{"compound": "α-cristobalite SiO2(101) surface with a coverage of 4.9 F/nm²", "system": "etch step (*O)3SiF + H2O(g) → (*O)2SiF(OH) + *OH (H2O breaking the Si-O back bond), computational cell spanning 1.63 nm² in the surface plane", "method": "r²SCAN+rVV10", "remark": "not checked against measurements", "adsorption energy E_ads before reaction (negative = exothermic) [eV]": -0.35, "ΔE_rxn from isolated reactants to product [eV]": 0.30, "reaction energy ΔE at the best site identified (product minus isolated reactants) [eV]": -0.16}
{"compound": "InGaZnO4", "space_group": "P2/m", "system": "F on O's site, Ga and Zn ordered in rows, charge +1, Cs symmetry, atom: the defect's F, with 1 Zn and 3 In as neighbours", "method": "HSE06 at r²SCAN's lattice", "Einstein frequency along the stiffest axis (all other atoms fixed) [1/cm]": 338}
{"compound": "orthorhombic IrCuAl2", "space_group": "Cmme", "system": "DFT-r2SCAN optimised structure, a_0 < c_0 < b_0", "method": "HSE06", "average carrier speed at the Fermi level [×10⁵ m/s]": 6.57}
{"compound": "InMe3 adsorbed on bare α-MoO3(010)", "system": "coverage 0.77 per nm², reacted: split into InC2H6 (on O) and CH3 (on O), 1 In-C bond opened", "method": "rev-vdW-DF2//r²SCAN+rVV10", "remark": "not checked against measurements; electrons probably enter the slab's conduction band, so it's sensitive to the cell and method; other products may be lower", "adsorption energy of the reacted state relative to the gas-phase molecule (negative if exothermic) [eV]": -1.92}
{"compound": "otherwise H-saturated Si(110) surface", "system": "band of the antisymmetric deformation of SiH3 bonded to Ge (2 modes per cell) at the reacting site before the step SiH3* → SiH* + H2(g) (at two bonded surface atoms (Ge-SiH3 and Ge-H)), cell covering 1.3 square nanometres", "method": "rev-vdW-DF2", "remark": "not checked against measurements", "out-of-plane IR intensity per cell [km/mol]": 2.7}
{"compound": "Ir(PF3)3 on the silicon-terminated IrSi(011) surface, Miller index referred to axes b < a < c", "method": "rev-vdW-DF2", "shortest interfacial Ir–Si bond, adsorbate Ir to surface Si [Å]": 2.51, "d_min(Ir_ads-Ir_surf) [Å]": 2.92, "longest iridium-phosphorus bond length in the adsorbate [Å]": 2.23, "longest fluorine-phosphorus bond length in the adsorbate [Å]": 1.58}
{"compound": "calcium- and zirconium-codoped wurtzite GaN, with 8.33% and 8.33% of cation sites occupied, respectively", "system": "(0001) film, +2% biaxial strain, one Ga40Ca4Zr4N48 SQS, single-domain", "method": "r²SCAN", "remark": "not checked against measurements", "piezoelectric coefficient e33 [C m⁻²]": 1.45, "piezoelectric coefficient e31 [C m⁻²]": -0.26, "piezoelectric coefficient e15 [C m⁻²]": -0.18, "substrate-clamped piezoelectric coefficient (e31,f) [C m⁻²]": -0.80}
{"compound": "OH-terminated amorphous HfO2 (6.7 OH nm⁻²)", "system": "MoO2Cl2 adsorbed on a full inhibitor layer of (dimethylamino)trimethylsilane (bound by SiMe3(NMe2) + H* → SiC3H9* + C2H7N; 2.5 per nm²), cell footprint 1.19 nm²", "method": "transition-state theory on r²SCAN+rVV10", "remark": "not checked against measurements; one patch of a glass that a learned potential made; with estimated vibrations", "Arrhenius E_des for intact molecular desorption at 400 °C [eV]": 1.14, "log10 of the attempt frequency for molecular desorption in s⁻¹ at 400 °C": 17.8, "log10 of the molecular desorption rate constant in s⁻¹ at 250 °C": 6.8, "log10 of the molecular desorption rate constant in s⁻¹ at 400 °C": 9.2, "log10 of the molecular desorption rate constant in s⁻¹ at 550 °C": 10.8}
{"compound": "CsCl-type RhGa", "system": "r2SCAN lattice parameters and atomic positions", "method": "PBEsol + Boltzmann transport with a constant mean free path", "remark": "the same calculation in r2SCAN missed its lab check; the mean Hall coefficient's sign depends on the scattering that is assumed", "ordinary Hall coefficient for ω_cτ ≪ 1 at 295 K (R_H < 0 for electrons) [×10⁻¹⁰ m³/C]": -2.14}
{"compound": "chromium-doped ZrO2 in the polar Pca2_1 phase, Cr on 6.25% of cation sites with compensating V_O on 1.56% of O sites", "system": "σ = 0, single SQS configuration, Zr30Cr2O63", "method": "r²SCAN+rVV10", "mean Bader net atomic charge on chromium [e]": 1.87, "mean Bader net atomic charge on zirconium [e]": 2.68, "mean Bader net atomic charge on oxygen [e]": -1.34}
{"compound": "the aqueous cleavage of the Zr-O bond of Zr(OH)3-OZr(OH)3 (a cluster model of ZrO2) by HCl", "system": "3 further explicit waters, etchant at 1 mol/L, its parts already together, a path on which the metal first binds the new group", "method": "ωB97M-V/SMD//B3LYP-D4", "remark": "this method missed its lab check; the metal has fewer neighbors than in many solids, so may react far more easily than its film; the metal may hold too few waters; ωB97M-V's barriers on metals are below measured ones; forms with a further bridge, which can be much lower, were left out", "largest free energy barrier at 25 °C measured from the reactants or any preceding minimum [kJ mol⁻¹]": 50.4, "log10 of the per-bond transition state theory rate in s⁻¹ at 25 °C with 1 M preformed etchant complex": 4.0}
{"compound": "SiN:H (Si-rich, amorphous, H content 13 at.%, model Si52N56H16)", "system": "reaction Si-N + HF → Si-F + H-N of one molecule with one Si-N bond, at one 1.79 Å bond picked for a low product, with the attacked Si bonded to 3 N and 1 Si, and the leaving N to 3 Si at angles of 111° and 128° to the bond", "method": "r²SCAN+rVV10", "remark": "the glass is a bond-switching model; the highest of 2 saddles", "ΔE_ZPE at the TS (vs. free gas + empty glass) [eV]": 0.06}
{"compound": "CaF2", "space_group": "Fm-3m", "system": "fluorite-type structure, in shear on (111) along [11-2], other stresses relaxed", "method": "r²SCAN", "remark": "past the first instability in r2SCAN", "ρv² of the slowest elastic wave under 17.5% shear strain [GPa]": 11.0, "ρv² of the slowest elastic wave under 21% shear strain [GPa]": 2.5, "ρv² of the slowest elastic wave under 24.5% shear strain [GPa]": -9.3}
{"compound": "vacant C site near the SiO2/4H-SiC interface, SiO2 on both polar faces", "system": "0.6 Å into the 4H-SiC from interface 2, the C face, (000-1), of 4H-SiC against SiO2, at a site bonded to 4 Si, Fermi level at the VBM of 4H-SiC, against graphite", "method": "r²SCAN", "remark": "one site in one model; the defect moves or rebonds away from this site; not checked against measurements", "formation energy for a defect charge of +2 [eV]": 1.95, "formation energy for a defect charge of +1 [eV]": 2.89}
{"compound": "OH-terminated amorphous TiO2 (4.1 OH nm⁻²)", "system": "reaction [C4H9O3P]H* + MoCl5 → [C4H9O3P]MoCl4* + HCl at a full inhibitor layer of butylphosphonic acid (bound by BuPO3H2 + OH* → PC4H10O3* + H2O; 3.4 per nm²), at a gas pressure of 10 Pa, in a 1.46 nm² simulation cell", "method": "transition-state theory on r²SCAN+rVV10", "remark": "not checked against measurements; from a constrained structure, not a true saddle; one patch of a glass that a learned potential made; the products lie above the transition state; with estimated vibrations", "log10 of the net rate per site in s⁻¹ at 250 °C, ignoring competing reactions": -1.5, "log10 of the net rate per site in s⁻¹ at 400 °C, ignoring competing reactions": -0.9, "log10 of the net rate per site in s⁻¹ at 550 °C, ignoring competing reactions": -0.7}
{"compound": "a 6-atom Sn cluster on bare tetragonal W2N(001), of the β-Mo2N type", "system": "unreacted with the surface", "method": "r²SCAN+rVV10", "remark": "this method missed its lab check; the program warned about an electronic state; the slab's magnetism may be an artefact; the surface is metastable, as it has a lower form", "energy of the heaped or upright form less the flat-lying form [eV]": 0.00}